Computed values

formula & system & method & remark & ⁷¹Ga QCC (C_Q) [MHz] \\
\hline
low-density amorphous InGaZnO$_{4}$ (5.53 g/cm³) & Ga atom (bonded to 4 O; 3.35 Å from the defect) at interstitial H (charge -1; as H on metal; nearest metals Zn at 1.7 Å, In at 1.9 Å, Zn at 3.0 Å, Ga at 3.3 Å and Ga at 3.5 Å) & LAK on r2SCAN geometries & such values missed their lab check; a learned potential made the glass; usually not the lowest form at this charge & -22.0 \\